Relaxed structures from a DFT study of Mo3Al (Pm-3n); Cr3Si-type structure, in shear on (011) along [100]

They can include metastable forms, forms that only their symmetry keeps from distorting, and reference structures, such as a clean host or a free molecule. Many lattices were held, and may come from another functional.

The crystal (Mo3Al), relaxed in r2SCAN with its shear strain held at 1.4% and its other strains free:
{"group": "C2/c", "cell": {"a": 6.995, "b": 6.994, "c": 4.946, "beta": 90.8}, "sites": [["Al", "4d", 0.25, 0.25, 0.5], ["Mo", "4e", 0, 0.4997, 0.75], ["Mo", "8f", 0.125, 0.125, 0.9997]]}

The crystal (Mo3Al), relaxed in r2SCAN with its shear strain held at 3.5% and its other strains free:
{"group": "C2/c", "cell": {"a": 7.0, "b": 6.995, "c": 4.946, "beta": 92.0}, "sites": [["Al", "4d", 0.25, 0.25, 0.5], ["Mo", "4e", 0, 0.4991, 0.75], ["Mo", "8f", 0.125, 0.125, 0.9991]]}

The crystal (Mo3Al), relaxed in r2SCAN with its shear strain held at 7% and its other strains free:
{"group": "C2/c", "cell": {"a": 7.017, "b": 6.998, "c": 4.949, "beta": 94.0}, "sites": [["Al", "4d", 0.25, 0.25, 0.5], ["Mo", "4e", 0, 0.4982, 0.75], ["Mo", "8f", 0.125, 0.1251, 0.9982]]}

The crystal (Mo3Al), relaxed in r2SCAN with its shear strain held at 10.5% and its other strains free:
{"group": "C2/c", "cell": {"a": 7.046, "b": 7.0, "c": 4.953, "beta": 95.98}, "sites": [["Al", "4d", 0.25, 0.25, 0.5], ["Mo", "4e", 0, 0.4974, 0.75], ["Mo", "8f", 0.125, 0.1252, 0.9975]]}

The crystal (Mo3Al), relaxed in r2SCAN with its shear strain held at 14% and its other strains free:
{"group": "C2/c", "cell": {"a": 7.088, "b": 7.003, "c": 4.959, "beta": 97.94}, "sites": [["Al", "4d", 0.25, 0.25, 0.5], ["Mo", "4e", 0, 0.4966, 0.75], ["Mo", "8f", 0.1251, 0.1253, 0.9968]]}

The crystal (Mo3Al), relaxed in r2SCAN with its shear strain held at 17.5% and its other strains free:
{"group": "C2/c", "cell": {"a": 7.14, "b": 7.005, "c": 4.968, "beta": 99.87}, "sites": [["Al", "4d", 0.25, 0.25, 0.5], ["Mo", "4e", 0, 0.4956, 0.75], ["Mo", "8f", 0.1253, 0.1254, 0.9961]]}

The crystal (Mo3Al), relaxed in r2SCAN with its shear strain held at 21% and its other strains free:
{"group": "C2/c", "cell": {"a": 7.204, "b": 7.008, "c": 4.979, "beta": 101.76}, "sites": [["Al", "4d", 0.25, 0.25, 0.5], ["Mo", "4e", 0, 0.4947, 0.75], ["Mo", "8f", 0.1254, 0.1256, 0.9957]]}

The crystal (Mo3Al), relaxed in r2SCAN with its shear strain held at 24.5% and its other strains free:
{"group": "C2/c", "cell": {"a": 7.277, "b": 7.01, "c": 4.993, "beta": 103.62}, "sites": [["Al", "4d", 0.25, 0.25, 0.5], ["Mo", "4e", 0, 0.4936, 0.75], ["Mo", "8f", 0.1256, 0.1258, 0.9953]]}

The crystal (Mo3Al), relaxed in r2SCAN with its shear strain held at 28% and its other strains free:
{"group": "C2/c", "cell": {"a": 7.36, "b": 7.011, "c": 5.011, "beta": 105.43}, "sites": [["Al", "4d", 0.25, 0.25, 0.5], ["Mo", "4e", 0, 0.4925, 0.75], ["Mo", "8f", 0.1258, 0.126, 0.995]]}

The crystal (Mo3Al), relaxed in r2SCAN with its shear strain held at 35% and its other strains free:
{"group": "C2/c", "cell": {"a": 7.568, "b": 6.989, "c": 5.055, "beta": 108.87}, "sites": [["Al", "4c", 0.25, 0.25, 0], ["Mo", "4e", 0, 0.4875, 0.25], ["Mo", "8f", 0.1253, 0.1261, 0.4951]]}

The crystal (Mo3Al), relaxed in r2SCAN with its shear strain held at 31.5% and its other strains free:
{"group": "C2/c", "cell": {"a": 7.457, "b": 7.004, "c": 5.031, "beta": 107.18}, "sites": [["Al", "4d", 0.25, 0.25, 0.5], ["Mo", "4e", 0, 0.4906, 0.75], ["Mo", "8f", 0.1259, 0.1261, 0.9948]]}

The crystal (Mo3Al), relaxed in PBEsol with its shear strain held at 1.4% and its other strains free:
{"group": "C2/c", "cell": {"a": 6.961, "b": 6.96, "c": 4.921, "beta": 90.8}, "sites": [["Al", "4c", 0.25, 0.25, 0], ["Mo", "4e", 0, 0.4997, 0.25], ["Mo", "8f", 0.125, 0.125, 0.4997]]}

The crystal (Mo3Al), relaxed in PBEsol with its shear strain held at 3.5% and its other strains free:
{"group": "C2/c", "cell": {"a": 6.966, "b": 6.96, "c": 4.922, "beta": 92.0}, "sites": [["Al", "4d", 0.25, 0.25, 0.5], ["Mo", "4e", 0, 0.4991, 0.75], ["Mo", "8f", 0.125, 0.125, 0.9991]]}

The crystal (Mo3Al), relaxed in PBEsol with its shear strain held at 7% and its other strains free:
{"group": "C2/c", "cell": {"a": 6.984, "b": 6.962, "c": 4.925, "beta": 94.0}, "sites": [["Al", "4d", 0.25, 0.25, 0.5], ["Mo", "4e", 0, 0.4982, 0.75], ["Mo", "8f", 0.125, 0.1251, 0.9983]]}

The crystal (Mo3Al), relaxed in PBEsol with its shear strain held at 10.5% and its other strains free:
{"group": "C2/c", "cell": {"a": 7.013, "b": 6.964, "c": 4.929, "beta": 95.98}, "sites": [["Al", "4c", 0.25, 0.25, 0], ["Mo", "4e", 0, 0.4973, 0.25], ["Mo", "8f", 0.125, 0.1251, 0.4974]]}

The crystal (Mo3Al), relaxed in PBEsol with its shear strain held at 14% and its other strains free:
{"group": "C2/c", "cell": {"a": 7.055, "b": 6.966, "c": 4.936, "beta": 97.94}, "sites": [["Al", "4d", 0.25, 0.25, 0.5], ["Mo", "4e", 0, 0.4965, 0.75], ["Mo", "8f", 0.1251, 0.1252, 0.9967]]}

The crystal (Mo3Al), relaxed in PBEsol with its shear strain held at 17.5% and its other strains free:
{"group": "C2/c", "cell": {"a": 7.108, "b": 6.966, "c": 4.944, "beta": 99.87}, "sites": [["Al", "4d", 0.25, 0.25, 0.5], ["Mo", "4e", 0, 0.4956, 0.75], ["Mo", "8f", 0.1252, 0.1253, 0.9962]]}

The crystal (Mo3Al), relaxed in PBEsol with its shear strain held at 21% and its other strains free:
{"group": "C2/c", "cell": {"a": 7.172, "b": 6.967, "c": 4.956, "beta": 101.76}, "sites": [["Al", "4d", 0.25, 0.25, 0.5], ["Mo", "4e", 0, 0.4946, 0.75], ["Mo", "8f", 0.1254, 0.1254, 0.9958]]}

The crystal (Mo3Al), relaxed in PBEsol with its shear strain held at 24.5% and its other strains free:
{"group": "C2/c", "cell": {"a": 7.245, "b": 6.966, "c": 4.97, "beta": 103.61}, "sites": [["Al", "4d", 0.25, 0.25, 0.5], ["Mo", "4e", 0, 0.4936, 0.75], ["Mo", "8f", 0.1256, 0.1255, 0.9955]]}

The crystal (Mo3Al), relaxed in PBEsol with its shear strain held at 28% and its other strains free:
{"group": "C2/c", "cell": {"a": 7.33, "b": 6.964, "c": 4.987, "beta": 105.42}, "sites": [["Al", "4d", 0.25, 0.25, 0.5], ["Mo", "4e", 0, 0.4924, 0.75], ["Mo", "8f", 0.1258, 0.1256, 0.9953]]}

The crystal (Mo3Al), relaxed in PBEsol with its shear strain held at 35% and its other strains free:
{"group": "C2/c", "cell": {"a": 7.54, "b": 6.933, "c": 5.033, "beta": 108.85}, "sites": [["Al", "4c", 0.25, 0.25, 0], ["Mo", "4e", 0, 0.4873, 0.25], ["Mo", "8f", 0.1252, 0.1254, 0.4955]]}

The crystal (Mo3Al), relaxed in PBEsol with its shear strain held at 31.5% and its other strains free:
{"group": "C2/c", "cell": {"a": 7.428, "b": 6.954, "c": 5.007, "beta": 107.17}, "sites": [["Al", "4c", 0.25, 0.25, 0], ["Mo", "4e", 0, 0.4904, 0.25], ["Mo", "8f", 0.1258, 0.1255, 0.4953]]}

The crystal (Mo3Al), relaxed in RPBE with its shear strain held at 1.4% and its other strains free:
{"group": "C2/c", "cell": {"a": 7.059, "b": 7.059, "c": 4.991, "beta": 90.8}, "sites": [["Al", "4d", 0.25, 0.25, 0.5], ["Mo", "4e", 0, 0.4996, 0.75], ["Mo", "8f", 0.125, 0.125, 0.9996]]}

The crystal (Mo3Al), relaxed in RPBE with its shear strain held at 3.5% and its other strains free:
{"group": "C2/c", "cell": {"a": 7.064, "b": 7.059, "c": 4.992, "beta": 92.0}, "sites": [["Al", "4d", 0.25, 0.25, 0.5], ["Mo", "4e", 0, 0.4991, 0.75], ["Mo", "8f", 0.125, 0.125, 0.9991]]}

The crystal (Mo3Al), relaxed in RPBE with its shear strain held at 7% and its other strains free:
{"group": "C2/c", "cell": {"a": 7.082, "b": 7.062, "c": 4.995, "beta": 94.0}, "sites": [["Al", "4d", 0.25, 0.25, 0.5], ["Mo", "4e", 0, 0.4981, 0.75], ["Mo", "8f", 0.125, 0.1251, 0.9981]]}

The crystal (Mo3Al), relaxed in RPBE with its shear strain held at 10.5% and its other strains free:
{"group": "C2/c", "cell": {"a": 7.112, "b": 7.064, "c": 4.999, "beta": 95.98}, "sites": [["Al", "4d", 0.25, 0.25, 0.5], ["Mo", "4e", 0, 0.4972, 0.75], ["Mo", "8f", 0.125, 0.1252, 0.9973]]}

The crystal (Mo3Al), relaxed in RPBE with its shear strain held at 14% and its other strains free:
{"group": "C2/c", "cell": {"a": 7.155, "b": 7.066, "c": 5.006, "beta": 97.94}, "sites": [["Al", "4d", 0.25, 0.25, 0.5], ["Mo", "4e", 0, 0.4963, 0.75], ["Mo", "8f", 0.1251, 0.1253, 0.9965]]}

The crystal (Mo3Al), relaxed in RPBE with its shear strain held at 17.5% and its other strains free:
{"group": "C2/c", "cell": {"a": 7.209, "b": 7.068, "c": 5.015, "beta": 99.87}, "sites": [["Al", "4d", 0.25, 0.25, 0.5], ["Mo", "4e", 0, 0.4954, 0.75], ["Mo", "8f", 0.1253, 0.1254, 0.9958]]}

The crystal (Mo3Al), relaxed in RPBE with its shear strain held at 21% and its other strains free:
{"group": "C2/c", "cell": {"a": 7.274, "b": 7.069, "c": 5.028, "beta": 101.76}, "sites": [["Al", "4d", 0.25, 0.25, 0.5], ["Mo", "4e", 0, 0.4944, 0.75], ["Mo", "8f", 0.1254, 0.1255, 0.9953]]}

The crystal (Mo3Al), relaxed in RPBE with its shear strain held at 24.5% and its other strains free:
{"group": "C2/c", "cell": {"a": 7.35, "b": 7.069, "c": 5.043, "beta": 103.61}, "sites": [["Al", "4d", 0.25, 0.25, 0.5], ["Mo", "4e", 0, 0.4933, 0.75], ["Mo", "8f", 0.1256, 0.1257, 0.9949]]}

The crystal (Mo3Al), relaxed in RPBE with its shear strain held at 28% and its other strains free:
{"group": "C2/c", "cell": {"a": 7.437, "b": 7.067, "c": 5.061, "beta": 105.41}, "sites": [["Al", "4c", 0.25, 0.25, 0], ["Mo", "4e", 0, 0.4921, 0.25], ["Mo", "8f", 0.1259, 0.1259, 0.4945]]}

The crystal (Mo3Al), relaxed in RPBE with its shear strain held at 35% and its other strains free:
{"group": "C2/c", "cell": {"a": 7.655, "b": 7.036, "c": 5.109, "beta": 108.83}, "sites": [["Al", "4d", 0.25, 0.25, 0.5], ["Mo", "4e", 0, 0.4869, 0.75], ["Mo", "8f", 0.1254, 0.1256, 0.9944]]}

The crystal (Mo3Al), relaxed in RPBE with its shear strain held at 31.5% and its other strains free:
{"group": "C2/c", "cell": {"a": 7.538, "b": 7.057, "c": 5.082, "beta": 107.16}, "sites": [["Al", "4d", 0.25, 0.25, 0.5], ["Mo", "4e", 0, 0.4901, 0.75], ["Mo", "8f", 0.1259, 0.1258, 0.9943]]}
